formula & system & method & remark & specific resistance added to the clean boundary's [fΩ m²] & specific resistance [fΩ m²] & mean electron reflection probability [%] & Landauer conductance per area [×10¹⁵ S/m²] \\
\hline
Ti in the Σ11 (332) symmetric grain boundary with a [1-10] tilt axis in bcc Mo & replacing Mo, 4.3 solute atoms per nm² & r²SCAN + Landauer transport & this method missed its lab check on pure metals' clean boundaries; the solute hardly binds there; the solute's site lies off the boundary plane; may not be converged & -0.026 & 0.888 & 51.7 & 0.5819 \\